Calculated properties

ωB97X-D3(BJ) run on the transition state of the gas-phase ligand exchange TiI4 + Ga(CH3)3 → Ti(CH3)I3 + Ga(CH3)2I, singlet path, step 1 of 2 finished: Ti–I distance (bond broken in the reaction) = 2.56 Å, MBO(Ti–I) for the bond broken during the reaction = 1.10, Ga–C distance (bond broken in the reaction) = 2.01 Å, MBO(Ga–C) for the bond broken during the reaction = 0.91, r_Ti–C (bond formed during the reaction) = 2.97 Å, MBO(Ti–C) for the bond formed during the reaction = 0.16